Calculated properties

Compound  Symmetry  Method  net spin moment [μB/atom]
HfFeRu4Ge2  P4/mmm, No. 123  r2SCAN+rVV10  0.51